Q: What does r2SCAN + Landauer transport give for S at the Σ9 (221)[1-10] symmetric tilt grain boundary in bcc Mo (substituting for Mo, 3.36 solute atoms per nm²) (remark: this method missed its lab check on pure metals' clean boundaries; may not be converged)?
A: The specific resistance added to the clean boundary's is 0.206 fΩ m², the specific resistance is 1.10 fΩ m², the mean electron reflection probability is 56.8 % and the Landauer conductance per area is 0.5168 ×10¹⁵ S/m².

Task: estimate the LAK + Landauer transport result for interstitial-site H at the 70° asymmetric boundary joining (10 -6 -4 1) and (8 -6 -2 -9) grain surfaces in Ru (hcp) (position 14 in the MLIP stability order of 112 sites (most stable = 1), coverage of 0.99 solute atoms per nm²) (remark: the same calculation in r2SCAN missed its lab check on pure metals' clean boundaries).
Answer: specific resistance added to the clean boundary's 0.011 fΩ m², specific resistance 0.776 fΩ m², mean electron reflection probability (incident from the (10 -6 -4 1) grain) 52.2 %, mean electron reflection probability (incident from the (8 -6 -2 -9) grain) 57.9 % and Landauer conductance per area 0.7098 ×10¹⁵ S/m²

Q: What does r2SCAN + Landauer transport give for interstitial H atom at the asymmetric Σ75 interface joining (3 -4 0) and (2 -11 10) faces of fcc Cu grains, 52.2° misorientation (position 107 in the MLIP stability order of 151 sites (most stable = 1), coverage of 1.04 solute atoms per nm²) (remark: this method missed its lab check on pure metals' clean boundaries; may depend on the cell's size)?
A: The specific resistance added to the clean boundary's is 0.015 fΩ m², the specific resistance is 0.211 fΩ m², the mean electron reflection probability is 19.7 % and the Landauer conductance per area is 0.9374 ×10¹⁵ S/m².